Calculated properties

Ni2PI in Cm, +1.2% biaxial strain in the (001) plane / PBE / maximum distance from I to its first-shell neighbors 2.527 Å / strain component in the direction normal to (001) -1.165 %
CuBiBr2I2 in P2/m, at 1.5 GPa / PBE+D3(BJ) / maximum distance from I to its first-shell neighbors 3.047 Å / relative change in volume ΔV/V0 -6.266 %
ordered CsPbCl1.5I1.5 in Pmm2, at 0.5 GPa / PBE / maximum distance from I to its first-shell neighbors 3.252 Å / relative change in volume ΔV/V0 -2.927 %
ordered AuBr0.5I0.5 in Amm2, -1% biaxial strain in the (010) plane / PBE+D3(BJ) / maximum distance from I to its first-shell neighbors 2.668 Å / strain component in the direction normal to (010) 0.326 %
Cs2Pb2Br5I in Cmmm, -0.8% biaxial strain in the (010) plane / PBEsol / maximum distance from I to its first-shell neighbors 3.141 Å / strain component in the direction normal to (010) 0.238 %
Y2Se2HI in Pmm2, +3% biaxial strain in the (010) plane / PBEsol / maximum distance from I to its first-shell neighbors 2.998 Å / strain component in the direction normal to (010) -0.639 %
Cs2PdI2F4 in C2/m, -1.2% biaxial strain in the (010) plane / PBE / maximum distance from I to its first-shell neighbors 2.952 Å
alpha-BeI2 in Ibam, -0.8% uniaxial strain along [001] / PBE+D3(BJ) / maximum distance from I to its first-shell neighbors 2.417 Å / mean transverse normal strain 0.171 %
ordered ZrI1.5Br1.5 in Pm, at 1.5 GPa / PBE+D3(BJ) / maximum distance from I to its first-shell neighbors 2.880 Å / relative change in volume ΔV/V0 -8.334 %
Sb4As3I3 in Cm, +4.5% uniaxial strain along [001] / PBE+D3(BJ) / maximum distance from I to its first-shell neighbors 3.562 Å / mean transverse normal strain -1.806 %
ordered InCl0.5I0.5 in Amm2, +0.75% uniaxial strain along [010] / rev-vdW-DF2 / maximum distance from I to its first-shell neighbors 3.328 Å / mean transverse normal strain -0.288 %
In4Sb3I3 in P2/m, -0.75% biaxial strain in the (001) plane / PBEsol / maximum distance from I to its first-shell neighbors 3.226 Å / strain component in the direction normal to (001) 0.469 %
InI in Cmcm, +0.8% uniaxial strain along [010] / r2SCAN / maximum distance from I to its first-shell neighbors 3.470 Å / mean transverse normal strain -0.119 %
ordered LaCl1.5I1.5 in Amm2, -0.75% uniaxial strain along [100] / PBE+D3(BJ) / maximum distance from I to its first-shell neighbors 3.893 Å / mean transverse normal strain 0.170 %
AuTe2I in Pmma, +1.2% biaxial strain in the (001) plane / r2SCAN / maximum distance from I to its first-shell neighbors 4.143 Å / strain component in the direction normal to (001) -1.113 %
ordered Zr0.5Ti0.5I4 in C2, -0.5% biaxial strain in the (100) plane / r2SCAN+D3(BJ) / maximum distance from I to its first-shell neighbors 3.027 Å / strain component in the direction normal to (100) 0.179 %
Cs2SnBr3I3 in Fmm2, +2.25% biaxial strain in the (001) plane / PBE / maximum distance from I to its first-shell neighbors 2.895 Å / strain component in the direction normal to (001) -2.273 %
HfTiI8 in P2, +1% uniaxial strain along [010] / PBE+D3(BJ) / maximum distance from I to its first-shell neighbors 2.991 Å / mean transverse normal strain -0.193 %
CrI2 in P2_1, +1.5% biaxial strain in the (010) plane / r2SCAN+D3(BJ) / maximum distance from I to its first-shell neighbors 2.762 Å / strain component in the direction normal to (010) -0.917 %
ordered CsNiCl1.5I1.5 in Cm, -0.5% uniaxial strain along [001] / PBE / maximum distance from I to its first-shell neighbors 2.773 Å / mean transverse normal strain 0.141 %
SrBiO2I in Cmcm, +1% biaxial strain in the (010) plane / PBEsol / maximum distance from I to its first-shell neighbors 4.475 Å / strain component in the direction normal to (010) -1.010 %
LuNbP2I2 in Pm, +3% biaxial strain in the (100) plane / PBE+D3(BJ) / maximum distance from I to its first-shell neighbors 3.139 Å / strain component in the direction normal to (100) -1.315 %
demicheleite-(I) (BiSI) in Pnma, -1.5% uniaxial strain along [010] / PBE+D3(BJ) / maximum distance from I to its first-shell neighbors 3.219 Å / mean transverse normal strain 0.601 %
PdSbI in Pca2_1 / PBE+D3(BJ) / maximum distance from I to its first-shell neighbors 3.096 Å